Simulation summary

According to DFT-PBEsol, Fr<sub>3</sub>RbCu<sub>4</sub> [Pmmm] (on the lattice of Fr3RbAu4) has a polycrystalline shear modulus in the Voigt-Reuss-Hill approximation of 6.74 GPa, a Hill-averaged Young's modulus of 16.62 GPa, a Poisson's ratio (Voigt–Reuss–Hill average) of 0.232, a v<sub>L</sub> (polycrystal) of 1.831 km s⁻¹, an isotropic aggregate V<sub>S</sub> of 1.081 km s⁻¹ and a θ<sub>D</sub> from elastic constants of 107.7 K.

According to DFT-HSE06, In<sub>2</sub>SSe<sub>2</sub> [Immm] (on the lattice of Sc2SSe2) has a calculated band gap of 0.51 eV.